decomposition of surface-bound CF4 to surface-bound CF3 and fluorine adatom on Ir(100) by harmonic transition-state theory on r2SCAN+rVV10//rev-vdW-DF2 (remark: the same calculation in rev-vdW-DF2 missed its lab check on barriers) => log10 of the forward rate coefficient in s⁻¹ at 200 °C -7.1, log10 of the forward rate coefficient in s⁻¹ at 300 °C -3.5, log10 of the forward rate coefficient in s⁻¹ at 400 °C -0.9, log10 of the reverse reaction rate per site in s⁻¹ at unit coverages and 300 °C -8.5, log₁₀ of the surface reaction probability per collision from the gas phase at 300 °C -16.2
conversion of Rh(acac)3* to co-adsorbed Rh(CH3C(O)CHC(CH2)O)(acac)2* and H* on Rh(211) covered beforehand with 10.1 H per nm², 1.78 nm² cell, acac: acetylacetonate by harmonic transition-state theory on optB88-vdW//rev-vdW-DF2 (remark: the same calculation in rev-vdW-DF2 missed its lab check on clean surfaces' barriers; may be too fast, as any rise to the separated fragments isn't counted) => log10 of the forward rate coefficient in s⁻¹ at 200 °C 6.7, log10 of the forward rate coefficient in s⁻¹ at 300 °C 7.8, log10 of the forward rate coefficient in s⁻¹ at 400 °C 8.6